First-principles data

When a surface Ru atom (bonded to H and 9 Ru; level with the adsorbate-free surface's top heavy atom) beside intact adsorbed Hf(OiPr)4 on bare Ru(0001) (coverage 0.63 per nm²) is calculated with r²SCAN+rVV10, the bond length Ru-H is 2.06 Å, the shortest bond length Ru-Ru is 2.55 Å and the longest bond length Ru-Ru is 2.73 Å.